Computed values

Calculations on Li$_{4}$LuSc$_{3}$Te$_{8}$ (space group C2/m) with HISS+SOC yield a calculated lowest direct band-gap energy E$_{dir}$ of 1.242 eV and a hole eff. mass (directional harmonic avg.) of 0.234 m₀.
With PBEsol, we obtain for PdPt$_{3}$Si$_{4}$ (space group P$\bar{1}$) a near-Fermi-level density of states (DOS, window half-width ≈ 0.4 eV) of 0.245 states/eV per atom and a ΔE relative to the Pm configuration of -2.309 meV/atom.
With r2SCAN+D3(BJ), we obtain for Ga$_{3}$AlTeSe$_{3}$ (space group P3m1) (at 2 gigapascals) an atomic volume of 24.6 A^3/atom.
With HSE06@PBE, we obtain for Zn$_{2}$SSe (space group Cm) (+1% [100] uniaxial strain, lateral dimensions fixed) a calculated lowest direct band-gap energy E$_{dir}$ of 2.639 eV.